Simulation summary

CHfNTa (space group R-3m, #166) | HISS | calculated energy gap 0.00 eV
TaW2Mo8 (space group C2/m), (110) surface, 8.3 Å film | HSE12s | calculated energy gap 0.00 eV